Simulation summary

We ran LDA on a nanosheet of monoclinic Ga₃Te₂Se (Cm, #8) (2 ML) and found that its VBM depth below vacuum is 5.11 eV.
We ran r²SCAN+D3(BJ) on the (100) surface of Zn5S2Se2Te (Imm2) (4.0 Å film) and found that its computed min. direct gap is 2.302 eV.
We ran PBE on a neutral O interstitial defect in trigonal Sc₂GaN₃ (P3̄m1, #164) (supercell size: 24 atoms) and found that its largest host-atom relaxation distance is 0.593 Å.
When the (100) surface of LaFePtSi2 (I-4m2) (6.1 Å film) is calculated with MACE-MPA-0 (machine-learned potential), the surface energy per unit area is 1.42 J/m².
We ran rVV10 on monoclinic ordered GaSe₀.₇₅S₀.₂₅ (Cm, #8) and found that its average electron effective mass is 0.10 mₑ.
We ran LDA on orthorhombic cesium strontium bromide(100) (Pnma, #62) (8.4 Å thick film) and found that its computed min. direct gap is 3.992 eV.
When a F dopant on a C site (next to 3 Nb and 3 Ti) in trigonal Ti₃NbAl₂C₂ (P3m1, #156) (on 1 of 8 sublattice sites) is calculated with r²SCAN+SOC, the density of states within about 0.4 eV of the Fermi energy is 0.401 states/eV per atom.
We ran r²SCAN on a nanosheet of BiSbSe₂Te (remark: doubtful) and found that its VBM depth below vacuum is 5.31 eV.
We ran r²SCAN on a neutral Sr-site vacancy in cubic BaSrZrGeO₆ (F4̄3m, #216) (supercell size: 40 atoms) and found that its computed largest energy gap near the Fermi level is 4.659 eV and its computed HOMO-LUMO energy gap ΔEHL is 0.000 eV.
We ran PBE on cubic PtSnSe (P2₁3, #198) and found that its unit-cell edge length a is 6.366 Å.
We ran PBEsol on Hf2ZrSnO8 (Pmmm) and found that its volume per atom is 12.4 Å³ per atom.
When a sheet of AuBr (P42/ncm) (5 layers) is calculated with HSE06@PBE, the CBM depth below vacuum is 3.38 eV.